Relaxed structures from a DFT study of the gas-phase oxidative addition Rh(Me-amd)(CO)2 + SiH2Cl2 → RhH(Me-amd)(SiHCl2)(CO)2; Me-amd: N,N'-dimethylacetamidinate

They can include metastable forms and fragments. Learned potentials proposed many of the starting structures.

A free molecule (6 C, 2 Cl, 11 H, 2 N, 2 O, 1 Rh and 1 Si atoms, singlet), relaxed in ωB97X-D3(BJ):
25
pbc="F F F"
Rh 1.007 0.537 1.061
C -1.07 2.047 -0.95
H -1.851 2.482 -0.297
H -0.304 2.819 -1.115
H -1.523 1.818 -1.929
N -0.446 0.886 -0.368
C -0.965 -0.35 -0.333
C -2.131 -0.766 -1.182
H -2.958 -0.048 -1.085
H -2.497 -1.764 -0.91
H -1.818 -0.786 -2.238
N -0.279 -1.096 0.495
C -0.373 -2.524 0.654
H -1.349 -2.927 0.336
H 0.413 -3.032 0.068
H -0.23 -2.789 1.712
C -0.193 1.082 2.647
O -0.848 1.474 3.481
C 2.504 -0.109 2.013
O 3.417 -0.504 2.562
Cl 1.604 -1.065 -2.172
Si 2.103 0.535 -0.95
H 1.87 1.742 -1.769
Cl 4.173 0.42 -0.804
H 1.741 1.92 1.075
